First-principles data

Formula & Functional & Remark & ΔE$_{seg}$ (reference: same defect in bulk CuAl$_2$, negative = segregation favored) [eV] \\
\hline
diffusion of the pair of substitutional Ru and a vacancy on Cu sites along the (112)[1-10] symmetric tilt grain boundary in θ-CuAl2 & DFT-r2SCAN & not checked against measurements & -1.57 \\